a-SiO$_2$ (4.1 OH/nm²), band of the O-H stretch of hydrogen-bonded OH bonded to Si (the lower in wavenumber of 2 such; one mode per cell) at the reacting site before the step O-SiHCl2* + H2O → O-SiHCl(OH)* + HCl (earlier: SiHCl3 binds at O-H and loses Cl as HCl), 1.5 nm² cell
functional: GGA-PBEsol
remark: not checked against measurements; one small patch, and a learned potential made the glass; rough, from few k-points
IR intensity per cell summed over both in-plane directions: 2500 km/mol

Si(100)-(2×1) with the dangling bond of each dimer atom saturated by H, band of the rock of CH3 bonded to C (mixed with the C-C stretch of CH3 bonded to C; rock of CH3 bonded to N; the 2nd highest in wavenumber of 4 such; 4 modes per cell) at the reacting site after the step Si-H* + Hf(NEtMe)4 → Si-Hf(NEtMe)3* + HNEtMe, 1.2 nm² cell
functional: rev-vdW-DF2
remark: not checked against measurements; the product may have lower forms
infrared band strength per cell for out-of-plane polarisation: 5.0 km/mol